Simulation summary

Within rSCAN, rhombohedral ruthenium lead silicide Ru4PbSi3 [R3] is found to have a theoretical energy band gap of 0.00 eV. Within SCAN, trigonal In2Ga2As3P [P3m1] is found to have a theoretical energy band gap of 0.27 eV.